Simulation summary

1. GePb2Sn (space group P3m1), -0.8% equibiaxial strain in (0001): HSE03 calculated electronic band gap 0.00 eV